Relaxed structures from a DFT study of acetic acid adsorbed on Pt(111), with a quarter layer of O in fcc hollows (2×2)

They can include metastable forms and reference structures, such as a clean host or a free molecule. Learned potentials proposed many of the starting structures, and made any amorphous part.

A slab (C2H4O6Pt64), relaxed in r2SCAN+rVV10 with the first 32 atoms held:
76
Lattice="11.1024 0 0 -5.5512 9.615 0 0 0 29" pbc="T T F"
Pt 0 1.603 5
Pt 2.776 1.603 5
Pt 5.551 1.603 5
Pt 8.327 1.603 5
Pt -1.388 4.006 5
Pt 1.388 4.006 5
Pt 4.163 4.006 5
Pt 6.939 4.006 5
Pt -2.776 6.41 5
Pt 0 6.41 5
Pt 2.776 6.41 5
Pt 5.551 6.41 5
Pt -4.163 8.814 5
Pt -1.388 8.814 5
Pt 1.388 8.814 5
Pt 4.163 8.814 5
Pt 1.388 0.801 7.266
Pt 4.163 0.801 7.266
Pt 6.939 0.801 7.266
Pt 9.715 0.801 7.266
Pt 0 3.205 7.266
Pt 2.776 3.205 7.266
Pt 5.551 3.205 7.266
Pt 8.327 3.205 7.266
Pt -1.388 5.609 7.266
Pt 1.388 5.609 7.266
Pt 4.163 5.609 7.266
Pt 6.939 5.609 7.266
Pt -2.776 8.012 7.266
Pt 0 8.012 7.266
Pt 2.776 8.012 7.266
Pt 5.551 8.012 7.266
Pt -1.347 2.37 9.491
Pt 4.2 2.373 9.492
Pt -2.744 4.786 9.507
Pt 0.046 4.783 9.488
Pt 2.804 4.788 9.501
Pt 5.593 4.783 9.499
Pt -4.125 7.186 9.498
Pt 1.429 7.199 9.516
Pt -5.521 9.596 9.505
Pt -2.734 9.595 9.494
Pt 0.04 9.587 9.522
Pt 2.809 9.581 9.515
Pt 1.43 2.375 9.627
Pt 6.981 2.38 9.616
Pt -1.357 7.184 9.616
Pt 4.215 7.183 9.619
Pt -1.327 3.964 11.729
Pt 4.219 3.965 11.733
Pt -4.105 8.778 11.739
Pt 5.649 1.605 11.844
Pt 8.336 1.602 11.83
Pt -0.02 6.386 11.809
Pt 2.902 6.391 11.842
Pt 1.449 8.74 11.814
Pt 0.103 1.597 11.873
Pt 2.784 1.591 11.856
Pt 1.439 3.901 11.858
Pt 6.99 3.912 11.868
Pt -2.685 6.4 11.868
Pt 5.569 6.398 11.852
Pt -1.355 8.72 11.857
Pt 4.234 8.721 11.861
O 4.23 0.76 13.004
O 9.762 0.764 12.999
O 1.442 5.59 13.008
O 6.995 5.565 13.016
O 1.419 9.048 13.981
H 1.226 6.626 14.28
C 1.13 8.423 15.007
O 1.04 7.126 15.12
H 6.89 0.509 16.259
C 0.819 9.17 16.26
H -0.256 9.367 16.262
H 1.064 8.579 17.139

A slab (C2H4O6Pt64), relaxed in r2SCAN+rVV10 with the first 32 atoms held:
76
Lattice="11.1024 0 0 -5.5512 9.615 0 0 0 29" pbc="T T F"
Pt 0 1.603 5
Pt 2.776 1.603 5
Pt 5.551 1.603 5
Pt 8.327 1.603 5
Pt -1.388 4.006 5
Pt 1.388 4.006 5
Pt 4.163 4.006 5
Pt 6.939 4.006 5
Pt -2.776 6.41 5
Pt 0 6.41 5
Pt 2.776 6.41 5
Pt 5.551 6.41 5
Pt -4.163 8.814 5
Pt -1.388 8.814 5
Pt 1.388 8.814 5
Pt 4.163 8.814 5
Pt 1.388 0.801 7.266
Pt 4.163 0.801 7.266
Pt 6.939 0.801 7.266
Pt 9.715 0.801 7.266
Pt 0 3.205 7.266
Pt 2.776 3.205 7.266
Pt 5.551 3.205 7.266
Pt 8.327 3.205 7.266
Pt -1.388 5.609 7.266
Pt 1.388 5.609 7.266
Pt 4.163 5.609 7.266
Pt 6.939 5.609 7.266
Pt -2.776 8.012 7.266
Pt 0 8.012 7.266
Pt 2.776 8.012 7.266
Pt 5.551 8.012 7.266
Pt -1.344 2.375 9.489
Pt 4.202 2.377 9.494
Pt -2.741 4.791 9.507
Pt 0.049 4.788 9.491
Pt 2.807 4.79 9.505
Pt 5.593 4.786 9.498
Pt -4.121 7.187 9.499
Pt 1.433 7.199 9.515
Pt -5.52 9.6 9.5
Pt -2.731 9.598 9.492
Pt 0.044 9.594 9.523
Pt 2.807 9.585 9.517
Pt 1.434 2.382 9.626
Pt 6.978 2.39 9.617
Pt -1.346 7.186 9.616
Pt 4.214 7.18 9.619
Pt -1.321 3.974 11.729
Pt 4.223 3.974 11.739
Pt -4.1 8.785 11.732
Pt 8.337 1.632 11.813
Pt 0.005 6.402 11.829
Pt -1.341 8.727 11.844
Pt 4.244 8.714 11.839
Pt 1.483 8.798 11.816
Pt 0.117 1.61 11.857
Pt 2.79 1.601 11.855
Pt 5.648 1.62 11.857
Pt 1.444 3.92 11.873
Pt 6.993 3.932 11.868
Pt -2.668 6.413 11.868
Pt 2.891 6.395 11.861
Pt 5.571 6.4 11.852
O 4.231 0.764 13.002
O 9.758 0.764 13.007
O 1.444 5.586 12.999
O 7.005 5.582 13.016
O 1.201 8.657 13.98
H 8.795 0.369 14.28
C 1.658 9.138 15.021
O 8.303 0.224 15.135
H 0.264 8.092 16.234
C 0.916 8.957 16.303
H 5.852 0.232 16.457
H 1.606 8.873 17.14

A slab (C2H4O6Pt64), relaxed in r2SCAN+rVV10 with the first 32 atoms held:
76
Lattice="11.1024 0 0 -5.5512 9.615 0 0 0 29" pbc="T T F"
Pt 0 1.603 5
Pt 2.776 1.603 5
Pt 5.551 1.603 5
Pt 8.327 1.603 5
Pt -1.388 4.006 5
Pt 1.388 4.006 5
Pt 4.163 4.006 5
Pt 6.939 4.006 5
Pt -2.776 6.41 5
Pt 0 6.41 5
Pt 2.776 6.41 5
Pt 5.551 6.41 5
Pt -4.163 8.814 5
Pt -1.388 8.814 5
Pt 1.388 8.814 5
Pt 4.163 8.814 5
Pt 1.388 0.801 7.266
Pt 4.163 0.801 7.266
Pt 6.939 0.801 7.266
Pt 9.715 0.801 7.266
Pt 0 3.205 7.266
Pt 2.776 3.205 7.266
Pt 5.551 3.205 7.266
Pt 8.327 3.205 7.266
Pt -1.388 5.609 7.266
Pt 1.388 5.609 7.266
Pt 4.163 5.609 7.266
Pt 6.939 5.609 7.266
Pt -2.776 8.012 7.266
Pt 0 8.012 7.266
Pt 2.776 8.012 7.266
Pt 5.551 8.012 7.266
Pt -1.351 2.373 9.492
Pt 4.204 2.37 9.491
Pt -2.748 4.788 9.5
Pt 0.042 4.783 9.498
Pt 2.807 4.786 9.507
Pt 5.597 4.784 9.489
Pt -4.122 7.199 9.517
Pt 1.427 7.186 9.498
Pt -5.511 9.586 9.523
Pt -2.743 9.581 9.515
Pt 0.03 9.596 9.504
Pt 2.818 9.594 9.494
Pt 1.43 2.38 9.616
Pt 6.981 2.374 9.626
Pt -1.335 7.183 9.618
Pt 4.194 7.184 9.617
Pt -1.332 3.965 11.732
Pt 4.224 3.964 11.729
Pt 1.445 8.778 11.739
Pt 0.098 1.605 11.844
Pt 2.785 1.602 11.829
Pt -2.649 6.389 11.839
Pt 5.531 6.386 11.814
Pt -4.103 8.739 11.817
Pt 5.653 1.596 11.873
Pt 8.335 1.59 11.854
Pt 1.439 3.912 11.868
Pt 6.991 3.9 11.856
Pt 0.018 6.397 11.852
Pt 2.866 6.4 11.868
Pt -1.318 8.721 11.861
Pt 4.196 8.72 11.857
O 4.21 0.763 12.999
O 9.78 0.762 13.002
O 1.443 5.565 13.016
O 6.993 5.589 13.007
O -4.121 9.054 13.981
H 6.867 6.621 14.28
C -4.285 8.416 15.025
O 6.762 7.118 15.138
H 1.481 0.537 16.228
C -4.471 9.146 16.313
H 5.558 9.211 16.506
H -4.013 8.601 17.135

A slab (C2H4O6Pt64), relaxed in r2SCAN+rVV10 with the first 32 atoms held:
76
Lattice="11.1024 0 0 -5.5512 9.615 0 0 0 29" pbc="T T F"
Pt 0 1.603 5
Pt 2.776 1.603 5
Pt 5.551 1.603 5
Pt 8.327 1.603 5
Pt -1.388 4.006 5
Pt 1.388 4.006 5
Pt 4.163 4.006 5
Pt 6.939 4.006 5
Pt -2.776 6.41 5
Pt 0 6.41 5
Pt 2.776 6.41 5
Pt 5.551 6.41 5
Pt -4.163 8.814 5
Pt -1.388 8.814 5
Pt 1.388 8.814 5
Pt 4.163 8.814 5
Pt 1.388 0.801 7.266
Pt 4.163 0.801 7.266
Pt 6.939 0.801 7.266
Pt 9.715 0.801 7.266
Pt 0 3.205 7.266
Pt 2.776 3.205 7.266
Pt 5.551 3.205 7.266
Pt 8.327 3.205 7.266
Pt -1.388 5.609 7.266
Pt 1.388 5.609 7.266
Pt 4.163 5.609 7.266
Pt 6.939 5.609 7.266
Pt -2.776 8.012 7.266
Pt 0 8.012 7.266
Pt 2.776 8.012 7.266
Pt 5.551 8.012 7.266
Pt -1.345 2.376 9.489
Pt 4.202 2.378 9.494
Pt -2.741 4.791 9.507
Pt 0.049 4.789 9.491
Pt 2.806 4.791 9.505
Pt 5.593 4.787 9.498
Pt -4.122 7.187 9.498
Pt 1.433 7.2 9.516
Pt -5.52 9.601 9.5
Pt -2.731 9.598 9.492
Pt 0.044 9.595 9.523
Pt 2.806 9.586 9.517
Pt 1.434 2.383 9.626
Pt 6.978 2.391 9.617
Pt -1.347 7.187 9.616
Pt 4.214 7.18 9.618
Pt -1.321 3.975 11.729
Pt 4.223 3.975 11.739
Pt -4.1 8.786 11.731
Pt 8.336 1.633 11.816
Pt 0.005 6.403 11.83
Pt -1.341 8.728 11.844
Pt 4.245 8.715 11.836
Pt 1.484 8.8 11.818
Pt 0.118 1.611 11.856
Pt 2.79 1.602 11.854
Pt 5.647 1.622 11.857
Pt 1.444 3.922 11.874
Pt 6.992 3.933 11.868
Pt -2.669 6.413 11.868
Pt 2.891 6.397 11.861
Pt 5.57 6.401 11.852
O 4.23 0.765 13.001
O 9.758 0.766 13.006
O 1.444 5.588 13
O 7.004 5.583 13.016
O 1.202 8.658 13.981
H 8.839 0.305 14.28
C 1.716 9.055 15.031
O 8.383 0.107 15.144
H 0.313 7.993 16.22
C 1.031 8.8 16.332
H 6.051 0.096 16.617
H 1.759 8.58 17.11

A slab (C2H4O6Pt64), relaxed in r2SCAN+rVV10 with the first 32 atoms held:
76
Lattice="11.1024 0 0 -5.5512 9.615 0 0 0 29" pbc="T T F"
Pt 0 1.603 5
Pt 2.776 1.603 5
Pt 5.551 1.603 5
Pt 8.327 1.603 5
Pt -1.388 4.006 5
Pt 1.388 4.006 5
Pt 4.163 4.006 5
Pt 6.939 4.006 5
Pt -2.776 6.41 5
Pt 0 6.41 5
Pt 2.776 6.41 5
Pt 5.551 6.41 5
Pt -4.163 8.814 5
Pt -1.388 8.814 5
Pt 1.388 8.814 5
Pt 4.163 8.814 5
Pt 1.388 0.801 7.266
Pt 4.163 0.801 7.266
Pt 6.939 0.801 7.266
Pt 9.715 0.801 7.266
Pt 0 3.205 7.266
Pt 2.776 3.205 7.266
Pt 5.551 3.205 7.266
Pt 8.327 3.205 7.266
Pt -1.388 5.609 7.266
Pt 1.388 5.609 7.266
Pt 4.163 5.609 7.266
Pt 6.939 5.609 7.266
Pt -2.776 8.012 7.266
Pt 0 8.012 7.266
Pt 2.776 8.012 7.266
Pt 5.551 8.012 7.266
Pt -1.344 2.375 9.5
Pt 4.206 2.372 9.498
Pt -2.739 4.789 9.508
Pt 0.047 4.786 9.5
Pt 2.809 4.788 9.51
Pt 5.598 4.785 9.495
Pt -4.119 7.184 9.499
Pt 1.428 7.184 9.499
Pt -5.516 9.596 9.511
Pt -2.73 9.593 9.501
Pt 0.033 9.595 9.511
Pt 2.821 9.592 9.499
Pt 1.434 2.377 9.618
Pt 6.985 2.374 9.616
Pt -1.343 7.188 9.621
Pt 4.207 7.187 9.611
Pt -1.324 3.97 11.732
Pt 4.229 3.968 11.73
Pt -4.1 8.777 11.736
Pt 1.451 8.779 11.737
Pt 5.559 6.407 11.834
Pt 0.111 1.6 11.873
Pt 2.784 1.599 11.857
Pt 5.662 1.601 11.872
Pt 8.337 1.595 11.852
Pt 1.443 3.909 11.872
Pt 6.999 3.907 11.852
Pt -2.66 6.413 11.87
Pt 0.007 6.408 11.853
Pt 2.88 6.409 11.86
Pt -1.331 8.724 11.875
Pt 4.218 8.719 11.866
O 4.225 0.771 13.005
O 9.774 0.763 12.998
O 1.443 5.575 12.996
O 7 5.569 13.005
H 6.075 4.948 14.594
O 4.204 6.269 14.613
H 2.88 3.524 14.882
O 5.383 4.407 15.023
C 4.251 5.129 15.026
C 3.092 4.354 15.563
H 2.219 4.995 15.636
H 3.344 3.918 16.53

A slab (C2H4O6Pt64), relaxed in r2SCAN+rVV10 with the first 32 atoms held:
76
Lattice="11.1024 0 0 -5.5512 9.615 0 0 0 29" pbc="T T F"
Pt 0 1.603 5
Pt 2.776 1.603 5
Pt 5.551 1.603 5
Pt 8.327 1.603 5
Pt -1.388 4.006 5
Pt 1.388 4.006 5
Pt 4.163 4.006 5
Pt 6.939 4.006 5
Pt -2.776 6.41 5
Pt 0 6.41 5
Pt 2.776 6.41 5
Pt 5.551 6.41 5
Pt -4.163 8.814 5
Pt -1.388 8.814 5
Pt 1.388 8.814 5
Pt 4.163 8.814 5
Pt 1.388 0.801 7.266
Pt 4.163 0.801 7.266
Pt 6.939 0.801 7.266
Pt 9.715 0.801 7.266
Pt 0 3.205 7.266
Pt 2.776 3.205 7.266
Pt 5.551 3.205 7.266
Pt 8.327 3.205 7.266
Pt -1.388 5.609 7.266
Pt 1.388 5.609 7.266
Pt 4.163 5.609 7.266
Pt 6.939 5.609 7.266
Pt -2.776 8.012 7.266
Pt 0 8.012 7.266
Pt 2.776 8.012 7.266
Pt 5.551 8.012 7.266
Pt -1.346 2.377 9.493
Pt 4.202 2.37 9.489
Pt -2.739 4.776 9.508
Pt 0.044 4.827 9.539
Pt 2.813 4.792 9.519
Pt 5.597 4.773 9.497
Pt -4.12 7.185 9.486
Pt 1.449 7.18 9.546
Pt -5.529 9.595 9.503
Pt -2.735 9.595 9.487
Pt 0.049 9.586 9.512
Pt 2.795 9.568 9.534
Pt 1.423 2.348 9.57
Pt 6.989 2.373 9.614
Pt -1.368 7.197 9.59
Pt 4.231 7.19 9.611
Pt 4.23 3.939 11.742
Pt -4.108 8.784 11.733
Pt 2.764 1.611 11.845
Pt 8.351 1.588 11.846
Pt -1.309 3.954 11.757
Pt 1.456 3.969 11.801
Pt -2.667 6.402 11.819
Pt 5.584 6.395 11.8
Pt -1.366 8.729 11.785
Pt 1.441 8.749 11.814
Pt 4.237 8.706 11.838
Pt 0.127 1.622 11.874
Pt 5.657 1.6 11.854
Pt 7.008 3.901 11.875
Pt 0.085 6.321 11.876
Pt 2.853 6.294 11.896
O 4.219 0.758 12.977
O 9.792 0.751 12.987
O 7.013 5.565 12.999
O 2.91 6.152 13.873
O 0.12 6.65 13.916
O 1.251 8.621 13.872
H 3.845 6.065 14.105
C 0.709 7.636 14.453
C 0.769 7.628 15.948
H 1.667 7.071 16.221
H 0.849 8.643 16.329
H -0.098 7.117 16.359

A slab (C2H4O6Pt64), relaxed in rev-vdW-DF2 with the first 32 atoms held:
76
Lattice="11.1835 0 0 -5.5917 9.6852 0 0 0 29.2117" pbc="T T F"
Pt 0 1.615 5.037
Pt 2.796 1.615 5.037
Pt 5.591 1.615 5.037
Pt 8.388 1.615 5.037
Pt -1.398 4.035 5.037
Pt 1.398 4.035 5.037
Pt 4.193 4.035 5.037
Pt 6.99 4.035 5.037
Pt -2.796 6.457 5.037
Pt 0 6.457 5.037
Pt 2.796 6.457 5.037
Pt 5.592 6.457 5.037
Pt -4.193 8.878 5.037
Pt -1.398 8.878 5.037
Pt 1.398 8.878 5.037
Pt 4.193 8.878 5.037
Pt 1.398 0.807 7.319
Pt 4.193 0.807 7.319
Pt 6.99 0.807 7.319
Pt 9.786 0.807 7.319
Pt 0 3.228 7.319
Pt 2.796 3.228 7.319
Pt 5.592 3.228 7.319
Pt 8.388 3.228 7.319
Pt -1.398 5.65 7.319
Pt 1.398 5.65 7.319
Pt 4.193 5.65 7.319
Pt 6.99 5.65 7.319
Pt -2.796 8.07 7.319
Pt 0 8.07 7.319
Pt 2.796 8.07 7.319
Pt 5.592 8.07 7.319
Pt -1.363 2.398 9.556
Pt 4.224 2.399 9.561
Pt -2.77 4.831 9.574
Pt 0.041 4.829 9.559
Pt 2.818 4.829 9.571
Pt 5.625 4.826 9.565
Pt -4.16 7.243 9.566
Pt 1.434 7.257 9.584
Pt -5.567 9.675 9.566
Pt -2.758 9.673 9.56
Pt 0.038 9.668 9.591
Pt 2.82 9.662 9.582
Pt 1.434 2.404 9.696
Pt 7.019 2.413 9.683
Pt -1.365 7.244 9.685
Pt 4.235 7.236 9.685
Pt -1.344 4.01 11.81
Pt 4.241 4.009 11.818
Pt -4.142 8.856 11.812
Pt 0.102 1.626 11.939
Pt 2.799 1.618 11.937
Pt 5.675 1.637 11.936
Pt 8.386 1.648 11.892
Pt 7.031 3.968 11.947
Pt 2.899 6.447 11.939
Pt -2.701 6.465 11.949
Pt -0.005 6.454 11.913
Pt 5.6 6.453 11.934
Pt -1.361 8.799 11.926
Pt 4.263 8.786 11.911
Pt 1.482 8.869 11.901
Pt 1.442 3.956 11.954
O 4.251 0.775 13.098
O 9.812 0.771 13.104
O 1.445 5.632 13.096
O 7.044 5.628 13.112
O 1.222 8.727 14.095
H 8.905 0.337 14.401
C 1.725 9.145 15.152
O 8.433 0.142 15.271
H 0.385 8.011 16.366
C 1.017 8.9 16.449
H 5.962 0.083 16.651
H 1.732 8.806 17.274

A slab (C2H4O6Pt64), relaxed in vdW-DF2 with the first 32 atoms held:
76
Lattice="11.6431 0 0 -5.8215 10.0832 0 0 0 30.4123" pbc="T T F"
Pt 0 1.681 5.244
Pt 2.911 1.681 5.244
Pt 5.821 1.681 5.244
Pt 8.732 1.681 5.244
Pt -1.456 4.201 5.244
Pt 1.456 4.201 5.244
Pt 4.366 4.201 5.244
Pt 7.277 4.201 5.244
Pt -2.911 6.722 5.244
Pt 0 6.722 5.244
Pt 2.911 6.722 5.244
Pt 5.821 6.722 5.244
Pt -4.366 9.243 5.244
Pt -1.456 9.243 5.244
Pt 1.456 9.243 5.244
Pt 4.366 9.243 5.244
Pt 1.456 0.84 7.62
Pt 4.366 0.84 7.62
Pt 7.277 0.84 7.62
Pt 10.188 0.84 7.62
Pt 0 3.361 7.62
Pt 2.911 3.361 7.62
Pt 5.821 3.361 7.62
Pt 8.732 3.361 7.62
Pt -1.456 5.882 7.62
Pt 1.456 5.882 7.62
Pt 4.366 5.882 7.62
Pt 7.277 5.882 7.62
Pt -2.911 8.402 7.62
Pt 0 8.402 7.62
Pt 2.911 8.402 7.62
Pt 5.821 8.402 7.62
Pt -1.405 2.487 9.949
Pt 4.401 2.485 9.953
Pt -2.874 5.026 9.97
Pt 0.056 5.024 9.953
Pt 2.935 5.021 9.968
Pt 5.865 5.018 9.957
Pt -4.319 7.534 9.959
Pt 1.504 7.548 9.975
Pt -5.788 10.07 9.966
Pt -2.858 10.065 9.954
Pt 0.046 10.061 9.986
Pt 2.95 10.054 9.963
Pt 1.502 2.492 10.088
Pt 7.317 2.51 10.067
Pt -1.409 7.533 10.076
Pt 4.427 7.521 10.071
Pt -1.374 4.159 12.289
Pt 4.429 4.154 12.294
Pt -4.288 9.207 12.293
Pt 8.715 1.722 12.398
Pt -0.014 6.728 12.439
Pt 4.463 9.09 12.43
Pt 1.575 9.214 12.353
Pt 0.154 1.695 12.495
Pt 2.892 1.688 12.476
Pt 5.96 1.713 12.456
Pt 1.516 4.061 12.493
Pt 7.342 4.085 12.471
Pt -2.757 6.735 12.481
Pt 3.078 6.712 12.467
Pt 5.824 6.72 12.458
Pt -1.392 9.109 12.453
O 4.448 0.796 13.526
O 10.219 0.782 13.53
O 1.528 5.85 13.525
O 7.356 5.845 13.551
O 1.383 9.137 14.769
H 9.284 0.337 15.014
C 1.884 9.577 15.81
O 8.851 0.185 15.894
H 0.471 8.599 17.083
C 1.212 9.39 17.151
H 6.533 0.242 17.419
H 1.948 9.17 17.922

A slab (C2H4O6Pt64), relaxed in rev-vdW-DF2 with the first 32 atoms held:
76
Lattice="11.1835 0 0 -5.5917 9.6852 0 0 0 29.2117" pbc="T T F"
Pt 0 1.615 5.037
Pt 2.796 1.615 5.037
Pt 5.591 1.615 5.037
Pt 8.388 1.615 5.037
Pt -1.398 4.035 5.037
Pt 1.398 4.035 5.037
Pt 4.193 4.035 5.037
Pt 6.99 4.035 5.037
Pt -2.796 6.457 5.037
Pt 0 6.457 5.037
Pt 2.796 6.457 5.037
Pt 5.592 6.457 5.037
Pt -4.193 8.878 5.037
Pt -1.398 8.878 5.037
Pt 1.398 8.878 5.037
Pt 4.193 8.878 5.037
Pt 1.398 0.807 7.319
Pt 4.193 0.807 7.319
Pt 6.99 0.807 7.319
Pt 9.786 0.807 7.319
Pt 0 3.228 7.319
Pt 2.796 3.228 7.319
Pt 5.592 3.228 7.319
Pt 8.388 3.228 7.319
Pt -1.398 5.65 7.319
Pt 1.398 5.65 7.319
Pt 4.193 5.65 7.319
Pt 6.99 5.65 7.319
Pt -2.796 8.07 7.319
Pt 0 8.07 7.319
Pt 2.796 8.07 7.319
Pt 5.592 8.07 7.319
Pt -1.366 2.399 9.561
Pt 1.423 2.373 9.637
Pt 4.223 2.391 9.556
Pt -2.769 4.817 9.574
Pt 2.824 4.832 9.588
Pt 5.628 4.814 9.563
Pt 0.035 4.865 9.604
Pt -4.159 7.243 9.553
Pt 1.45 7.237 9.614
Pt 2.806 9.646 9.599
Pt -5.578 9.671 9.57
Pt -2.765 9.671 9.554
Pt 0.04 9.66 9.578
Pt 7.029 2.396 9.682
Pt 4.249 7.248 9.674
Pt -1.385 7.253 9.656
Pt -1.331 3.994 11.836
Pt 4.245 3.974 11.819
Pt -4.152 8.855 11.813
Pt 2.771 1.629 11.927
Pt 5.683 1.617 11.932
Pt 8.399 1.608 11.927
Pt 1.449 4.004 11.881
Pt 5.615 6.448 11.88
Pt -2.702 6.455 11.899
Pt -1.391 8.803 11.863
Pt 1.438 8.818 11.893
Pt 4.255 8.779 11.914
Pt 0.111 1.639 11.952
Pt 7.045 3.938 11.955
Pt 2.866 6.344 11.973
Pt 0.068 6.378 11.955
O 4.238 0.77 13.073
O 9.849 0.762 13.081
O 7.051 5.611 13.095
O 2.931 6.202 13.966
O 0.105 6.708 14.018
O 1.25 8.689 13.972
H 3.876 6.103 14.197
C 0.699 7.701 14.556
C 0.749 7.702 16.058
H 1.641 7.13 16.351
H 0.837 8.726 16.436
H -0.137 7.205 16.469

A slab (C2H4O6Pt64), relaxed in vdW-DF2 with the first 32 atoms held:
76
Lattice="11.6431 0 0 -5.8215 10.0832 0 0 0 30.4123" pbc="T T F"
Pt 0 1.681 5.244
Pt 2.911 1.681 5.244
Pt 5.821 1.681 5.244
Pt 8.732 1.681 5.244
Pt -1.456 4.201 5.244
Pt 1.456 4.201 5.244
Pt 4.366 4.201 5.244
Pt 7.277 4.201 5.244
Pt -2.911 6.722 5.244
Pt 0 6.722 5.244
Pt 2.911 6.722 5.244
Pt 5.821 6.722 5.244
Pt -4.366 9.243 5.244
Pt -1.456 9.243 5.244
Pt 1.456 9.243 5.244
Pt 4.366 9.243 5.244
Pt 1.456 0.84 7.62
Pt 4.366 0.84 7.62
Pt 7.277 0.84 7.62
Pt 10.188 0.84 7.62
Pt 0 3.361 7.62
Pt 2.911 3.361 7.62
Pt 5.821 3.361 7.62
Pt 8.732 3.361 7.62
Pt -1.456 5.882 7.62
Pt 1.456 5.882 7.62
Pt 4.366 5.882 7.62
Pt 7.277 5.882 7.62
Pt -2.911 8.402 7.62
Pt 0 8.402 7.62
Pt 2.911 8.402 7.62
Pt 5.821 8.402 7.62
Pt 4.412 2.473 9.945
Pt -4.315 7.538 9.938
Pt -2.865 10.073 9.94
Pt -1.408 2.482 9.955
Pt 1.492 2.47 10.019
Pt -2.869 5.004 9.968
Pt 2.965 5.032 9.99
Pt 5.885 4.995 9.955
Pt 0.054 5.08 10.011
Pt -1.428 7.544 10.039
Pt 1.532 7.531 10.002
Pt 2.928 10.024 10.012
Pt -5.807 10.065 9.96
Pt 0.059 10.054 9.972
Pt 7.346 2.485 10.073
Pt 4.441 7.523 10.094
Pt -1.363 4.131 12.322
Pt 4.488 4.081 12.3
Pt -1.427 9.12 12.333
Pt -4.289 9.236 12.288
Pt 1.547 4.148 12.367
Pt 0.137 6.596 12.442
Pt -2.739 6.723 12.396
Pt 5.883 6.711 12.373
Pt 4.49 9.085 12.424
Pt 1.552 9.155 12.378
Pt 0.182 1.741 12.505
Pt 2.875 1.72 12.481
Pt 5.998 1.679 12.46
Pt 8.747 1.665 12.466
Pt 7.383 4.036 12.515
Pt 3.065 6.537 12.509
O 4.446 0.779 13.482
O 10.297 0.77 13.512
O 7.394 5.83 13.53
O 3.057 6.463 14.549
O 1.305 8.992 14.521
O 0.148 7.006 14.565
H 3.934 6.143 14.826
C 0.739 8.005 15.107
C 0.777 8.011 16.626
H 1.646 7.422 16.927
H -0.12 7.542 17.027
H 0.885 9.027 16.998

A slab (O4Pt64), relaxed in r2SCAN+rVV10 with the first 32 atoms held:
68
Lattice="11.1024 0 0 -5.5512 9.615 0 0 0 25" pbc="T T F"
Pt 0 1.603 5
Pt 2.776 1.603 5
Pt 5.551 1.603 5
Pt 8.327 1.603 5
Pt -1.388 4.006 5
Pt 1.388 4.006 5
Pt 4.163 4.006 5
Pt 6.939 4.006 5
Pt -2.776 6.41 5
Pt 0 6.41 5
Pt 2.776 6.41 5
Pt 5.551 6.41 5
Pt -4.163 8.814 5
Pt -1.388 8.814 5
Pt 1.388 8.814 5
Pt 4.163 8.814 5
Pt 1.388 0.801 7.266
Pt 4.163 0.801 7.266
Pt 6.939 0.801 7.266
Pt 9.715 0.801 7.266
Pt 0 3.205 7.266
Pt 2.776 3.205 7.266
Pt 5.551 3.205 7.266
Pt 8.327 3.205 7.266
Pt -1.388 5.609 7.266
Pt 1.388 5.609 7.266
Pt 4.163 5.609 7.266
Pt 6.939 5.609 7.266
Pt -2.776 8.012 7.266
Pt 0 8.012 7.266
Pt 2.776 8.012 7.266
Pt 5.551 8.012 7.266
Pt -1.346 2.377 9.498
Pt 4.206 2.373 9.499
Pt -2.737 4.779 9.506
Pt 0.045 4.813 9.522
Pt 2.809 4.78 9.486
Pt 5.594 4.778 9.503
Pt -4.121 7.177 9.502
Pt 1.416 7.189 9.504
Pt -5.536 9.595 9.504
Pt -2.709 9.572 9.537
Pt 0.027 9.587 9.531
Pt 2.786 9.57 9.548
Pt 1.422 2.338 9.569
Pt 6.989 2.375 9.607
Pt -1.369 7.191 9.6
Pt 4.232 7.198 9.574
Pt -4.172 8.784 11.72
Pt 2.761 1.643 11.825
Pt 8.355 1.617 11.85
Pt -1.311 3.942 11.759
Pt 1.462 3.976 11.801
Pt 4.206 3.978 11.756
Pt 2.812 6.32 11.781
Pt -2.673 6.376 11.818
Pt 5.526 6.393 11.846
Pt 1.507 8.798 11.794
Pt 0.131 1.614 11.873
Pt 5.662 1.61 11.853
Pt 6.991 3.911 11.869
Pt 0.094 6.223 11.877
Pt -1.464 8.721 11.934
Pt 4.205 8.668 11.888
O 4.196 0.845 12.986
O 9.794 0.756 12.978
O 6.988 5.571 12.987
O 0.133 7.912 12.963
